DFT results

RPBE on rescaled PBEsol geometries gives a foreign In atom on the (0001) crystal face of Ru in No. 194 (close-packed type A step with a fourfold microfacet, unreconstructed (01-19) vicinal slab, step types alternating between A and B, terraces of mean width 10.5 Å, 8.1 Å of step length per In atom) (remark: not checked against measurements) an energy gain on moving from the preferred terrace site to the preferred step site (positive if more stable at the step) of 0.26 eV, a step energy change Δβ per unit length (In moved from terrace to step) of -32 meV/Å, a log₁₀ of the step/terrace Boltzmann population ratio per site at 25 °C (lowest-energy site of each, dilute limit) of 4.4, a log₁₀ of the step/terrace Boltzmann population ratio per site at 200 °C (lowest-energy site of each, dilute limit) of 2.8 and a log₁₀ of the step/terrace Boltzmann population ratio per site at 400 °C (lowest-energy site of each, dilute limit) of 2.0.
RPBE on rescaled PBEsol geometries predicts that a foreign Ag atom on the (111) crystal face of Cu in No. 225 (unreconstructed vicinal (332) surface, close-packed B-type steps (triangular microfacet), terrace width 11.7 Å, one Ag atom per 7.6 Å of step length) (remark: not checked against measurements) has an energy gain on moving from the preferred terrace site to the preferred step site (positive if more stable at the step) of 0.18 eV, a step energy change Δβ per unit length (Ag moved from terrace to step) of -23 meV/Å, a log₁₀ of the step/terrace Boltzmann population ratio per site at 25 °C (lowest-energy site of each, dilute limit) of 3.0, a log₁₀ of the step/terrace Boltzmann population ratio per site at 200 °C (lowest-energy site of each, dilute limit) of 1.9 and a log₁₀ of the step/terrace Boltzmann population ratio per site at 400 °C (lowest-energy site of each, dilute limit) of 1.3.